Computed values

crystal & space group & system & functional & remark & result \\
\hline
HfMn & P-6m2, hexagonal & - & revPBE & not the ground state & density of states within about 0.2 eV of the Fermi level 0.912 states/eV per atom; mean Fermi velocity 2.834 10⁵ m/s; spin polarisation near the Fermi level -11.40 %; largest spin moment on one atom 3.106 μB \\
Cu3Au-type ZrIr$_3$ & - & - & PBE & - & density of states within about 0.2 eV of the Fermi level 0.708 states/eV per atom; mean Fermi velocity 5.004 10⁵ m/s \\
MnFeCo$_3$Ni$_3$ & P-4m2, tetragonal & -1% biaxial strain in the (001) plane & PBEsol & - & density of states within about 0.2 eV of the Fermi level 1.184 states/eV per atom; spin polarisation near the Fermi level -3.92 %; largest spin moment on one atom 2.730 μB; energy relative to the unstrained cell 1.790 meV/atom; mean in-plane stress, positive in tension -2.640 GPa \\
Hf$_4$ZrN$_5$ & R-3m, rhombohedral & at 6 GPa & PBE & - & density of states within about 0.2 eV of the Fermi level 0.296 states/eV per atom \\